Task: estimate the r2SCAN meta-GGA result for the (100) surface of LaPtRhGe2 [P4/nmm] (6.4 Å film).
Answer: WF 3.97 eV

Q: What does HSE12 give for the ScZrGa4(010) surface [Imm2] (13.1 Å film)?
A: The WF is 4.31 eV.

Task: estimate the HISS result for the Cu3SbTe4(100) surface [I-42m] (6.0 Å film) (remark: doubtful).
Answer: WF 5.51 eV

Q: What does DFT (PBEsol) give for the Ba2Sr8Mg(001) surface [C2/m] (8.7 Å film)?
A: The WF is 2.68 eV.